First-principles data

Compound, Case, Functional, Breaking titanium–iodine bond distance [Å], Mayer bond order (MBO) of the Ti–I bond being broken, Breaking indium–carbon bond distance [Å], Mayer bond order (MBO) of the In–C bond being broken, Ti···C separation in the nascent bond [Å], Mayer bond order of the forming Ti-C bond
saddle point for the gas-phase TiI4 + In(CH3)3 → Ti(CH3)I3 + In(CH3)2I ligand-exchange reaction, singlet path, ωB97X-D3(BJ), 2.56, 1.10, 2.19, 0.90, 3.09, 0.14